Calculated properties

crystal; system; functional; remark; ¹⁷O Fermi contact term [MHz]; smallest-magnitude principal value of the ¹⁷O hyperfine tensor [MHz]; intermediate-magnitude principal component of the oxygen-17 hyperfine interaction [MHz]; ¹⁷O hyperfine coupling Azz (largest-magnitude principal value) [MHz]
amorphous InGaZnO4 (cooled at 3 K/ps); "O atom (neighbours Ga at 1.83 Å (which has 4 O), Zn at 1.87 Å (3 O), In at 2.16 Å (4 O); 2.63 Å from the defect) at an O vacancy holding two H (charge +1; as H2; the missing O was bonded to 1 In, 1 Ga and 1 Zn; nearest metals In at 2.1 Å, Zn at 2.4 Å, Zn at 2.9 Å, Ga at 3.0 Å and Ga at 3.2 Å)"; HSE06 on r²SCAN geometries; "not checked against measurements; a learned potential made the glass; it may ionize in a larger cell; this form is never the stable one in HSE06"; -107; -99.0; -99.0; -123